Simulation summary

hexagonal La₃CuGeSe₇ [#173]
functional: DFT-PBEsol
E_f: -1.41 eV atom⁻¹